DFT results

According to r2SCAN with semicore states, an O atom (bonded to 2 In and 2 Zn at 1.97 to 2.20 Å) in amorphous phase of InGaZnO4 (270 K/ps quench) (undefected host, quenched structure no. 5) (remark: such values missed their lab check; a learned potential made the glass) has a ¹⁷O quadrupolar coupling constant C_Q of -2.53 MHz.